DFT results

* rhombohedral MgMnAu3Sn (space group R3m, rhombohedral): SevenNet-0 (machine-learned potential) (remark: not the ground state) frequency of the highest optical mode at Γ in the computed cell 251.8 cm^-1
* orthorhombic GaAlB2N4 (space group Amm2, orthorhombic), -1.6% equibiaxial strain in (001): r2SCAN meta-GGA calculated minimum vertical band gap 3.843 eV
* rhombohedral SrCaPtAl (space group R3m, rhombohedral): SevenNet-l3i5 (machine-learned potential) (remark: without LO-TO splitting) highest phonon wavenumber at q = 0 (without LO–TO splitting) 295 cm^-1
* rhombohedral LiClF6 (space group R-3, rhombohedral): HSE06 hybrid DFT (remark: doubtful: it relaxed to a cell whose proportions differ from the given one's by over 8%) calculated minimum vertical band gap 4.495 eV, m_h* (harmonic average over directions) 3.883 m_0
* CsMgN3O6 (space group R3): r2SCAN meta-GGA lowest Γ-point phonon frequency excluding acoustic modes (imaginary reported as negative) 83.86 cm^-1, average ε_∞ 2.718, n_∞ (orientational average) 1.649, birefringence (n_e − n_o) -0.041
* LaCoP (space group I41md): DFT-LDA volume per atom 18 Å3/atom
* rhombohedral ScInAl2N4 (space group R-3m, rhombohedral), -1.2% equibiaxial strain in (0001): PET-OMAD-S (machine-learned potential) total energy per atom referenced to zero strain 5.017 meV atom⁻¹, mean biaxial stress (tension positive) -6.721 GPa
* anti-ThCr2Si2-type La2BiO2, [001]–[100] shear strain: +1.12%: HSE06 hybrid DFT density of states within about 0.2 eV of the Fermi energy 0.126 states/eV per atom, total energy per atom referenced to zero strain 0.205 meV atom⁻¹, tangential stress 0.249 GPa